Within r2SCAN+rVV10, an isolated slab with 8 metal-atom layers built from bulk P21/c Hf$_{0.5}$Zr$_{0.5}$O$_2$ in the (110) orientation (alternating Hf and Zr planes, 1×2 supercell, clean surfaces) (remark: not checked against measurements; the k-mesh can miss a band edge) is found to have an ionisation energy (face with the higher vacuum level) of 5.97 eV, an ionisation energy (face with the lower vacuum level) of 5.93 eV, an electron affinity (face with the higher vacuum level) of 1.84 eV, an electron affinity (face with the lower vacuum level) of 1.80 eV and a calculated band gap (counting any surface states) of 4.13 eV. Within r2SCAN+rVV10, an isolated slab with 5 metal-atom layers built from bulk P21/c ZrO$_2$ in the ($\bar{1}$11) orientation (HF coverage of 4 per 44 Å² on each side) (remark: not checked against measurements; sensitive to the arrangement of H; the k-mesh can miss a band edge) is found to have an ionisation energy (mean of both faces) of 6.81 eV, an electron affinity (mean of both faces) of 2.52 eV and a calculated band gap (counting any surface states) of 4.30 eV.